DFT results

H-covered Ag(111) at a coverage of 6.9 H atoms/nm², starting from the clean surface, surface unit cell of 0.86 nm² / r²SCAN+rVV10 (remark: this method missed its lab check on level shifts) / work function: 4.74 eV / change in work function from the unmodified surface: 0.23 eV
amorphous SrTiO3, reaction Sr-O + NH3 → Sr-NH2 + H-O of one molecule with one Sr-O bond, at one 2.54 Å bond picked for a low transition state, with the attacked Sr bonded to 6 O, and the leaving O to 1 Ti and 3 Sr at angles of 98°, 109° and 133° to the bond / r²SCAN on r²SCAN+rVV10 geometries (remark: not checked against measurements; a learned potential made the glass; other bonds change too; the search is unsure in glasses with a metal) / energy of the molecule beside the bond before it reacts (relative to the free gas and the empty glass): -0.05 eV
α-cristobalite SiO2(101) with 4.9 single silanols per nm², reaction Zr-O-H* + SiMe3(NMe2) → Zr-O-SiMe3* + HNMe2 (next cycle's ligand exchange; following O-H* + ZrCl4 → O-ZrCl3* + HCl and then O-ZrCl3* + H2O → O-ZrCl2(OH)* + HCl and then O-ZrCl2(OH)* + H2O → O-ZrCl(OH)2* + HCl and then O-ZrCl(OH)2* + H2O → O-Zr(OH)3* + HCl; the grafted Zr is bonded to one O and one OH of the surface), 1.63 nm² cell / HSE06-D3(BJ)//r²SCAN+rVV10 (remark: not checked against measurements) / adsorption energy before reaction (negative if bound): -0.86 eV / reaction energy (from the separated reactants to the separated products): -1.02 eV / reaction energy (from the separated reactants to the separated products, at the best site found): -1.13 eV / reaction energy (from the separated reactants to the adsorbed products, before desorption): -1.38 eV / desorption energy of the gaseous product: 0.36 eV
amorphous indium gallium oxide with an atomic In:Ga ratio of 1:2, O atom (bonded to 1 In and 2 Ga; 3.27 Å from the defect) at an O vacancy holding two H (charge 0; as two H on metals; the missing O was bonded to 3 Ga; nearest metals Ga at 1.9 Å, Ga at 2.3 Å, Ga at 2.4 Å, Ga at 2.9 Å and Ga at 3.0 Å) / LAK on r²SCAN geometries (remark: such values missed their lab check; a learned potential made the glass) / quadrupole coupling C_Q of ¹⁷O: -4.80 MHz
5-atom Ir cluster on the bare m-WO₃(001) surface, lowest-energy structure found, unreacted with the surface / r²SCAN+rVV10 (remark: this method missed its lab check) / energy per atom relative to the bulk metal: 2.47 eV / binding energy per atom against free atoms (positive if bound): 5.11 eV / energy to split into adsorbed clusters of 3 and 2 atoms: 3.57 eV
amorphous gallium zinc oxide with an atomic Ga:Zn ratio of 5:1, O atom (of a hydroxyl; neighbours Ga at 1.87 Å (which has 5 O), Ga at 2.03 Å (4 O); H at 0.970 Å; 0.97 Å from the defect) at interstitial H (charge -1; as a hydroxyl; nearest metals Ga at 2.4 Å, Ga at 2.6 Å, Ga at 2.7 Å, Zn at 3.0 Å and Ga at 3.2 Å) / r2SCAN (remark: not checked against measurements; a learned potential made the glass; metals trap two of the electrons; without the cell's charged background, about 0.2 eV higher per unit of positive charge; with the core hole its sign may differ) / initial-state O 1s binding-energy shift (relative to its element's mean in the defect-free film): -0.10 eV / initial-state O 1s binding-energy shift (relative to the same atom without the defect): -0.23 eV
unpassivated clean InAs(110) surface, reaction As(CH3)3(g) → As(CH3)2* + CH3* (dissociative adsorption; As(CH3)2 goes to the As atom and CH3 to the In atom) at two bonded surface atoms (bare In and bare As), surface cell area 1.57 nm² / HSE06-D3(BJ)//r²SCAN+rVV10 (remark: r2SCAN+rVV10 missed its lab check on barriers; a lower path may exist) / activation barrier (from the adsorbed state): 2.71 eV / transition-state energy (relative to the separated reactants): 1.40 eV / reverse barrier: 2.49 eV
amorphous 1:4:1 indium-gallium-zinc oxide, Ga atom (bonded to 4 O at 1.81 to 1.86 Å), defect-free, melt-quenched sample 4 / HSE06 on r²SCAN geometries (remark: such values missed their lab check; a learned potential made the glass) / quadrupole coupling C_Q of ⁷¹Ga: -15.6 MHz
rock-salt TiN, Ni_Ti-V_Ti complex, in the energetically most favorable arrangement on its migration route / PBEsol (remark: not checked against measurements) / relaxation volume: -2.5 Å³
monoclinic ZrO2 (P21/c), C on O's site next to N on O's site, charge 0, spin 1/2, on the O site with 4 Zr at a mean 2.21 Å and the O site with 3 Zr at a mean 2.09 Å, about C1 symmetry, nucleus: O with 4 Zr at 2.12 to 2.28 Å, 3.4 Å from the atom with the most spin / HSE06 (remark: this charge is never the stable one) / isotropic ¹⁷O hyperfine coupling a: -8.24 MHz / axial ¹⁷O hyperfine coupling b (A∥ = a + 2b): -2.22 MHz / quadrupole coupling eQVzz/h of ¹⁷O: -1.03 MHz / field-gradient asymmetry η: 0.48 / net spin on the atom (in its Voronoi cell): 0.017 electrons / net s spin on the atom (in its PAW sphere): 0.001 electrons
first transition state (TS1) in the aqueous reaction of F⁻ with Sn(OH)₃-OSn(OH)₃ (SnO₂ model cluster, Sn-O scission), 3 further explicit waters, etchant at 1 mol/L, a path on which the metal first binds the new group; at this point: Sn-F forms and H transfer / ωB97M-V/SMD//B3LYP-D4 / Sn-O Wiberg bond order (bond to the leaving group): 0.41 / intrinsic atomic orbital charge on the central Sn: 1.96 e / intrinsic atomic orbital charge on the leaving O: -0.86 e / Sn-F Wiberg bond order (forming bond): 0.04
short-circuited Al/PbZr₀.₅Ti₀.₅O₃/Al heterostructure (tetragonal P4mm film, all layers (001)-oriented), 16 cation planes thick, ending in (Zr,Ti)O2 below and PbO above, ordered alloy, fcc Al strained to fit the film, abrupt single-domain model, polarized away from the top interface, at the interface that the polarization points toward / r²SCAN+rVV10 (remark: not checked against measurements) / distance from the film's outermost cations to the electrode's first plane: 2.48 Å / buckling of the electrode's first plane: 0.02 Å / Bader charge of the nearer half of the electrode: -1.10 e/nm² / mean Bader charge of the film's outermost O: -1.29 e / greatest height of the film's O beyond its outermost cations: -0.40 Å
amorphous In-Ga-Zn oxide (In:Ga:Zn = 10:1:1), O atom (bonded to 4 In; 3.11 Å from the defect) at interstitial H (charge -1; as H on metal; nearest metals In at 1.8 Å, Zn at 2.2 Å, In at 2.8 Å, In at 3.2 Å and In at 3.2 Å) / r2SCAN (remark: not checked against measurements; a learned potential made the glass; usually not the lowest form at this charge; includes a lasting rearrangement of the glass; without the cell's charged background, about 0.2 eV higher per unit of positive charge; with the core hole its sign may differ) / initial-state O 1s binding-energy shift (relative to its element's mean in the defect-free film): 0.55 eV / initial-state O 1s binding-energy shift (relative to the same atom without the defect): 0.01 eV
anatase TiO2 (I41/amd) with F on 3.12% of the O sites (1.8×10²¹ cm⁻³), periodic array of neutral dopants, at the undoped r2SCAN lattice, no spin-orbit coupling / TASK on r²SCAN geometries (remark: not checked against measurements) / shift of the valence band edge on doping (aligned at the host's cores): -0.102 eV / spectral weight kept by the valence band edge: 95 % / share of the valence band edge on F: 0.1 % / shift of the conduction band edge on doping (aligned at the host's cores): 0.062 eV / spectral weight kept by the conduction band edge: 99 % / share of the conduction band edge on F: 0.0 %
ferroelectric Pca2_1 HfO₂(001) film sandwiched between Mo(110) electrodes under short-circuit conditions, 8 cation planes thick, bcc Mo strained to fit the film, abrupt single-domain model, polarization counted from cubic fluorite, with 1/2 O added for each outermost cation at its top interface, polarized away from the top interface, planes counted from the interface that the polarization points away from / r²SCAN+rVV10 (remark: not checked against measurements) / density of states at the Fermi level in cation plane 1: 0.056 per eV per cation / density of states at the Fermi level in cation plane 2: 0.0034 per eV per cation / density of states at the Fermi level in cation plane 3: 0.00020 per eV per cation / density of states at the Fermi level in cation plane 4: 1.6e-05 per eV per cation / density of states at the Fermi level in cation plane 5: 4.2e-05 per eV per cation / density of states at the Fermi level in cation plane 6: 0.00060 per eV per cation
HBr on a β-Si₃N₄(10-10) substrate with NH₂ and NH areal densities of 4.5 and 4.5 nm⁻², respectively, coverage 0.76 per nm², reacted: split into Br (unbound) and H (on N), 1 Br-H bond opened / rev-vdW-DF2//r²SCAN+rVV10 (remark: not checked against measurements; other products may be lower) / reactive adsorption energy from the gas (negative if exothermic): -1.68 eV
SiO₂/4H-SiC (polar faces), Si atom (bonded to 3 C at 1.77 to 1.80 Å; 2.9 Å from the defect's centre; 1.3 Å into the 4H-SiC from the interface at the Si face (0001) of 4H-SiC) at interstitial H (charge +1; 1.1 Å into the amorphous SiO2 from the interface at the Si face (0001) of 4H-SiC) in a stack / HSE06 (remark: one small model of the interface) / intrinsic-atomic-orbital (IAO) charge of Si (ground state): 1.19 e
amorphous Ga-Zn oxide (Ga:Zn = 1:2), Zn atom (bonded to 4 O at 1.90 to 2.13 Å), defect-free, quenched sample 7 / HSE06 on r²SCAN geometries (remark: such values missed their lab check; a learned potential made the glass) / quadrupole coupling C_Q of ⁶⁷Zn: 26.3 MHz
beta-Ga₂O₃, N_O-V_Ga complex, 4 O around the Ga site (mean 1.84 Å) and 3 Ga around the O site (mean 1.87 Å), M = 1 μ_B for charge +1, 2 μ_B for charge 0, charge +1 in its metastable form / HISS (remark: it has rearranged away from the named sites; the same atoms are lower as another defect; one charge is never the lowest (negative U); this method missed its lab check) / transition level above valence band (+1/0): 3.35 eV / transition level below conduction band (+1/0): 2.04 eV
4H-SiC (No. 186), Be_Si-Sc_Si complex, 4H polytype, charge 0, spin 1/2, on the quasi-cubic site of Si and the quasi-cubic site of Si, about C1 symmetry, nucleus: C with 4 Si at 1.87 to 1.89 Å, 3.62 Å from the atom with the most spin / HSE06 / principal ¹³C hyperfine value (smallest in size): 7.02 MHz / principal ¹³C hyperfine value (middle in size): 7.16 MHz / principal ¹³C hyperfine value (largest in size): 15.9 MHz / core-polarization part of the isotropic ¹³C hyperfine coupling: -2.94 MHz
Ge(100)-(2×1):H with one H per dimer atom, etch step (*Ge)2GeCl2 → the surface without it + GeCl2(g) (GeCl2 leaving; once the site has reacted with 1 HCl), 1.28 nm² supercell / rev-vdW-DF2//r²SCAN+rVV10 (remark: not checked against measurements) / reaction energy (to the adsorbed products, before desorption): 1.39 eV
isolated Ti atom on suspended defect-free single-layer 2H-MoS₂, strained 4% biaxially in tension / r²SCAN+rVV10 (remark: this method missed its lab check) / binding energy (at its deepest site, against the free atom, positive if bound): 3.08 eV / energy relative to bulk Ti (at its deepest site): 1.79 eV
second intermediate in the aqueous oxidation of the Si-Ge bond of Si(OH)3-Ge(SiH3)3 (a cluster model of SiGe) by HO2⁻, 3 further explicit waters, etchant at 1 mol/L, multistep oxidation; at this point: with the bond broken and a new group on the center / B3LYP-D4/C-PCM / Si-Ge distance (bond to the leaving group): 4.627 Å
low-density amorphous InGaZnO₄ (5.24 g/cm³), O atom (bonded to 3 In; 3.95 Å from the defect) at an O vacancy with one H 3.9 Å away (charge -1; as H on metal; the missing O was bonded to 2 In and 1 Ga; the metals nearest to the vacant site are In at 1.6 Å, In at 2.0 Å, In at 2.9 Å, In at 3.5 Å and Ga at 3.5 Å) / r2SCAN (remark: not checked against measurements; a learned potential made the glass; metals trap two of the electrons, and in HSE06 such forms are almost never as stable as charge +1; without the cell's charged background, about 0.2 eV higher per unit of positive charge; with the core hole its sign may differ) / initial-state O 1s binding-energy shift (relative to its element's mean in the defect-free film): -0.61 eV / initial-state O 1s binding-energy shift (relative to the same atom without the defect): -0.12 eV
bare Ru(0001) surface, band of the up-and-down vibration of H bonded to three Ru (one mode per cell) at the reacting site after the step SiHMe3 → SiMe3* + H*, 1.0 nm² supercell / rev-vdW-DF2 (remark: not checked against measurements; the product may have lower forms) / infrared intensity (per cell, field normal to the surface): 0.0 km/mol
a single Mn adatom on Cu(110) / PBEsol (remark: the same calculation in r2SCAN+rVV10 missed its lab check on metal adatoms) / adsorption energy from the free atom (negative if bound): -3.378 eV
clean h-La₂O₃(0001), reaction La* + TaCl5(g) → [1 Ta in La's place, with 2 Cl adsorbed]* + LaCl3(g) at a top La atom (originally bonded to 6 O), surface unit cell of 1.20 nm² / ωB97M-V//r²SCAN+rVV10 (remark: not checked against measurements) / reaction energy of the conversion: -3.51 eV
the reaction MoO2Cl2* → MoOCl2* + O* on Mo(321) precovered with 7.2 CH3 per nm², 1.11 nm² cell / harmonic transition-state theory on optB88-vdW//rev-vdW-DF2 (remark: the same calculation in rev-vdW-DF2 missed its lab check on clean surfaces' barriers; the saddle has no imaginary mode on a rigid slab; the layer rearranges into a higher form than its reference, and a lower one may exist; the search may have missed a lower arrangement of the layer; may be too fast, as any rise to the separated fragments isn't counted) / log10 of the reaction probability per collision from the gas (300 °C, if the layer doesn't block it): 0.0
Mn-doped zinc-blende ZnO (8.33% of cations replaced), relaxed lattice parameters and positions (zero stress), one Zn₄₄Mn₄O₄₈ SQS, no configurational averaging / r2SCAN (remark: not checked against measurements; a structure has almost no gap, so the k-mesh may be too coarse) / energy relative to the wurtzite phase: 17.3 meV per formula unit
a-HfO₂ surface at a coverage of 6.7 OH/nm², band of the bend of OH bonded to two Hf (the 3rd highest in wavenumber of 6 such; 3 modes per cell), 1.2 nm² supercell / rev-vdW-DF2 (remark: not checked against measurements; one small patch, and a learned potential made the glass) / infrared intensity (per cell, field normal to the surface): 48 km/mol
WC (P-6m2), WC-type structure, in tension along [0001], other stresses relaxed / r2SCAN / Young's modulus (at small strain): 936 GPa
pristine Co(0001), surface Co atom (bonded to 9 Co, and to Hf of the adsorbate; 0.2 Å below the adsorbate-free surface's top heavy atom) beside intact adsorbed HfI4, coverage 1.19 × 10¹⁴ cm⁻² / RPBE ΔSCF on r²SCAN+rVV10 geometries (remark: its lab check passed, but had no case like this; about the mean of a spin-split line) / core-level Co 2p3/2 binding-energy shift (relative to the substrate's own line): 0.07 eV